{"compound": "a-SiO₂ with a surface OH coverage of 4.1 per nm²", "system": "reaction Mo(CO)6 → Mo(CO)5* + CO at a full inhibitor layer of butyltrihydroxysilane (bound by Si(nBu)(OH)3 + H* → SiC4H11O2* + H2O; 2.8 per nm²), lateral cell area 1.45 nm², under 10 Pa of gas", "method": "transition-state theory on ωB97M-V//r2SCAN+rVV10", "remark": "not checked against measurements; from a constrained structure, not a true saddle; one patch of a glass that a learned potential made; the slab has a lower form; with estimated vibrations", "log10 of the rate constant of the reaction from the adsorbed state in s⁻¹ (250 °C)": -3.3}